According to PBE, CaMn2As2 (P-3m1) (-1% biaxial strain in the (0001) plane) has a volume of 20.6 Å³/atom. According to PET-OMat-S (machine-learned potential), monoclinic CdGaSe2Br (P2/m, No. 10) has a volume of 28.2 Å³/atom. According to PBE+U, orthorhombic CrAsO4F (Pnma, No. 62) has a net magnetic moment of 0.29 μB/atom. At the LDA level, orthorhombic HfSnO4 (Cmmm, No. 65) ((001) plane strained biaxially by +1%) shows a static dielectric constant of 17.5. At the LDA level, BaZnFeH6 (F-43m) (remark: doubtful) shows a hole mass (harmonic mean over directions) of 5.435 m_e. At the PBEsol level, tetragonal BaCuPbO4 (I4mm, No. 107) ((100) plane strained biaxially by +0.75%) (remark: doubtful) shows a mean in-plane stress, positive in tension of 1.211 GPa. According to PET-MAD-S 1.6 (machine-learned potential), monoclinic ordered KTa0.5Nb0.5O3 (Pm, No. 6) (-2.25% biaxial strain parallel to (001), zero out-of-plane strain) (remark: without LO-TO splitting) has a highest zone-center phonon frequency of 805 cm-1. At the r2SCAN level, a 2D form of MoS2 (molybdenum disulfide) shows an electron affinity of 4.45 eV. At the PBE level, tetragonal Mg4As2S (P4/mmm, No. 123) shows a density of states within about 0.2 eV of the Fermi level of 0.411 states/eV per atom. According to PET-OMat-S (machine-learned potential), rhombohedral PdNiSi4 (R-3m, No. 166) has an elastic constant C44 of 27.85 GPa, a Poisson's ratio (Hill average) of 0.388, a longitudinal speed of sound in a polycrystal of 5.816 km/s, a transverse speed of sound in a polycrystal of 2.490 km/s and an elastic Debye temperature of 341.0 K. According to PBE, VReS2Te2 (P-6m2) (on the lattice of MoReS2Te2) has a density of states within about 0.2 eV of the Fermi level of 0.684 states/eV per atom. According to PBE, B20 ruthenium monosilicide has a lowest optical phonon at the zone centre (negative if imaginary) of 159.1 cm⁻¹.